{"compound": "a-InGaZnO4 obtained at a quenching rate of 270 K ps⁻¹", "system": "O atom (bonded to 1 In, 1 Ga and 1 Zn at 1.88 to 2.07 Å), defect-free, quenched sample 2", "method": "HSE06 on r2SCAN geometries", "remark": "such values missed their lab check; a learned potential made the glass", "¹⁷O quadrupole coupling C_Q (eQV_zz/h) [MHz]": 4.50}
{"compound": "SiO2 (amorphous, low density)", "system": "one NH3 molecule", "method": "PBE0-D3(BJ) on r2SCAN+rVV10 geometries", "remark": "not checked against measurements; the glass is a bond-switching model; in some cells the top is approximate, as no saddle converged, or what the saddle joins is unconfirmed, or a lower path may be missing, or one of the path's saddles is unconfirmed, so the barrier may be too low", "median percolation barrier for permeation through 5 glass cells, each measured from the free gas [eV]": -0.16, "migration barrier from the lowest-energy site to the highest saddle point on the most favorable path through the glass, median across 5 simulation cells [eV]": 0.67}
{"compound": "amorphous HfO2 with 6.7×10¹⁴ OH/cm²", "system": "reaction [C4H9S]* + HfCl4 → Cl* + [C4H9S]HfCl3 at a full inhibitor layer of butanethiol (bound by BuSH + OH* → C4H9S* + H2O; 3.3 per nm²), 1.19 nm² cell, gas at 10 Pa", "method": "transition-state theory on r2SCAN+rVV10", "remark": "not checked against measurements; from a constrained structure, not a true saddle; one patch of a glass that a learned potential made; the products lie above the transition state; with estimated vibrations", "common logarithm of the net per-site reaction rate in s⁻¹ at 150 °C, competition from other reactions ignored": -0.9, "common logarithm of the net per-site reaction rate in s⁻¹ at 250 °C, competition from other reactions ignored": 1.9, "common logarithm of the net per-site reaction rate in s⁻¹ at 350 °C, competition from other reactions ignored": 1.8}